lanthanum platinum boride LaPt4B [P6/mmm] by DFT-r2SCAN → unscreened plasma frequency 3.89 eV, RMS Fermi velocity 6.07 ×10⁵ m/s, bulk resistivity × electron mean free path 21.2 ×10⁻¹⁶ Ω m², minimum plasma frequency 2.52 eV, maximum plasma frequency 5.72 eV, product of resistivity and electron mean free path along the most favourable axis 10.6 ×10⁻¹⁶ Ω m²
Cs6Rb2Au2O [C2/m] by DFT-r2SCAN → unscreened plasma frequency 1.76 eV, RMS Fermi velocity 3.83 ×10⁵ m/s, bulk resistivity × electron mean free path 63.8 ×10⁻¹⁶ Ω m², minimum plasma frequency 1.21 eV, maximum plasma frequency 1.98 eV, product of resistivity and electron mean free path along the most favourable axis 52.7 ×10⁻¹⁶ Ω m²
Ba3SrPd [Pm-3m] by DFT-r2SCAN → unscreened plasma frequency 2.46 eV, RMS Fermi velocity 4.08 ×10⁵ m/s, bulk resistivity × electron mean free path 34.1 ×10⁻¹⁶ Ω m²
CaLa5Al3 [P63/mcm] by DFT-r2SCAN → unscreened plasma frequency 2.16 eV, RMS Fermi velocity 2.38 ×10⁵ m/s, bulk resistivity × electron mean free path 26.7 ×10⁻¹⁶ Ω m², minimum plasma frequency 1.74 eV, maximum plasma frequency 2.81 eV, product of resistivity and electron mean free path along the most favourable axis 15.1 ×10⁻¹⁶ Ω m²
CsCl-type LaAg [Pm-3m] by DFT-r2SCAN → unscreened plasma frequency 5.06 eV, RMS Fermi velocity 6.17 ×10⁵ m/s, bulk resistivity × electron mean free path 12.1 ×10⁻¹⁶ Ω m²
intermetallic VIrPd2 [Amm2] by DFT-r2SCAN → unscreened plasma frequency 3.03 eV, RMS Fermi velocity 2.58 ×10⁵ m/s, bulk resistivity × electron mean free path 15.9 ×10⁻¹⁶ Ω m², minimum plasma frequency 2.12 eV, maximum plasma frequency 3.45 eV, product of resistivity and electron mean free path along the most favourable axis 12.3 ×10⁻¹⁶ Ω m²
intermetallic Fe7Ga [I4/mmm] by DFT-r2SCAN → unscreened plasma frequency 4.66 eV, RMS Fermi velocity 4.28 ×10⁵ m/s, bulk resistivity × electron mean free path 12.8 ×10⁻¹⁶ Ω m², minimum plasma frequency 4.39 eV, maximum plasma frequency 4.78 eV, product of resistivity and electron mean free path along the most favourable axis 11.6 ×10⁻¹⁶ Ω m²
intermetallic La3RuIn [P-1] by DFT-r2SCAN → unscreened plasma frequency 2.13 eV, RMS Fermi velocity 2.55 ×10⁵ m/s, bulk resistivity × electron mean free path 29.8 ×10⁻¹⁶ Ω m², minimum plasma frequency 1.75 eV, maximum plasma frequency 2.39 eV, product of resistivity and electron mean free path along the most favourable axis 24.9 ×10⁻¹⁶ Ω m²
intermetallic SrCaPd2Zn2 [P-3m1] by DFT-r2SCAN → unscreened plasma frequency 5.13 eV, RMS Fermi velocity 7.82 ×10⁵ m/s, bulk resistivity × electron mean free path 15.4 ×10⁻¹⁶ Ω m², minimum plasma frequency 3.22 eV, maximum plasma frequency 5.86 eV, product of resistivity and electron mean free path along the most favourable axis 12.5 ×10⁻¹⁶ Ω m²
intermetallic Ti2Co3In [P-3m1] by DFT-r2SCAN → unscreened plasma frequency 2.44 eV, RMS Fermi velocity 3.00 ×10⁵ m/s, bulk resistivity × electron mean free path 26.9 ×10⁻¹⁶ Ω m², minimum plasma frequency 2.38 eV, maximum plasma frequency 2.54 eV, product of resistivity and electron mean free path along the most favourable axis 25.5 ×10⁻¹⁶ Ω m²
intermetallic Ca5PtAg2 [Pbam] by DFT-r2SCAN → unscreened plasma frequency 3.15 eV, RMS Fermi velocity 4.53 ×10⁵ m/s, bulk resistivity × electron mean free path 23.8 ×10⁻¹⁶ Ω m², minimum plasma frequency 2.75 eV, maximum plasma frequency 3.36 eV, product of resistivity and electron mean free path along the most favourable axis 21.2 ×10⁻¹⁶ Ω m²
La12Ir5Pt2 [C2/m] by DFT-r2SCAN → unscreened plasma frequency 1.83 eV, RMS Fermi velocity 2.31 ×10⁵ m/s, bulk resistivity × electron mean free path 36.5 ×10⁻¹⁶ Ω m², minimum plasma frequency 1.64 eV, maximum plasma frequency 2.06 eV, product of resistivity and electron mean free path along the most favourable axis 29.9 ×10⁻¹⁶ Ω m²